Within r2SCAN, Ca₂Ag₃InSn₄ (P4̄m2) is found to have an absorptive part ε_2 of the interband dielectric function averaged from 800 to 2500 nm of 20. IrZn₂Si (P6₃/mmc) was studied in r2SCAN, where its absorptive part ε_2 of the interband dielectric function averaged from 800 to 2500 nm equals 8.6. Within r2SCAN, CuAu₆Zn₅ (Cmmm) is found to have an absorptive part ε_2 of the interband dielectric function averaged from 800 to 2500 nm of 14. ScNi₆As₄ (P6̄m2) was studied in r2SCAN, where its absorptive part ε_2 of the interband dielectric function averaged from 800 to 2500 nm equals 37. Within r2SCAN, Sc₃Ag₄Si₄ (Immm) is found to have an absorptive part ε_2 of the interband dielectric function averaged from 800 to 2500 nm of 20. Within r2SCAN, Ti₃Fe₂ (P4/mmm) is found to have an absorptive part ε_2 of the interband dielectric function averaged from 800 to 2500 nm of 32. ScNi₂In₂ (P3̄m1) was studied in r2SCAN, where its absorptive part ε_2 of the interband dielectric function averaged from 800 to 2500 nm equals 16. Within r2SCAN, VNi₆Pd (P4/mmm) is found to have an absorptive part ε_2 of the interband dielectric function averaged from 800 to 2500 nm of 74. CaZn₂GaAl (I4̄m2) was studied in r2SCAN, where its absorptive part ε_2 of the interband dielectric function averaged from 800 to 2500 nm equals 17. Within r2SCAN, FeCo₃Ga₂ (P4/mmm) is found to have an absorptive part ε_2 of the interband dielectric function averaged from 800 to 2500 nm of 18. Mg₈RhIn₂ (Immm) was studied in r2SCAN, where its absorptive part ε_2 of the interband dielectric function averaged from 800 to 2500 nm equals 33. Within r2SCAN, Pd2Pt3Zn3 (Immm) is found to have an absorptive part ε_2 of the interband dielectric function averaged from 800 to 2500 nm of 47.